Simulation summary

Tl4I3Cl (Cm) | DFT-HSE06 (remark: doubtful: it includes the strain energy of another functional's geometry) | energy of mixing from TlI and TlCl in the Cmcm structure: 11.13 meV/atom